Simulation summary

Crystal; Space group; Functional; Result
TiIrPdAl; F-43m; DFT-r2SCAN; "avg. Bader charge (Ti) 1.57 e; avg. Bader charge (Ir) -2.36 e; avg. Bader charge (Pd) -1.12 e; avg. Bader charge (Al) 1.91 e"
Sr2In3Ge2; C2/m; DFT-r2SCAN; "minimum Ge–Ge interatomic distance 2.50 angstrom; dNN(In–Ge) 2.96 angstrom; dNN(Sr–Ge) 3.21 angstrom"
La2GeSe; Pmmn; r²SCAN+rVV10; "occupied Ge 4p band center relative to the Fermi level -0.84 eV; Se 4p PDOS per atom integrated over occupied states 4.6; occupied Se 4p band center relative to the Fermi level -3.51 eV"
Mn12Fe17; I-43m; DFT-r2SCAN; "shear modulus G 61.8 GPa; modulus of elasticity in tension 157 GPa; transverse contraction ratio 0.27; density 7.44 g/cc; bulk modulus B 115 GPa; universal anisotropy index A^U 0.57"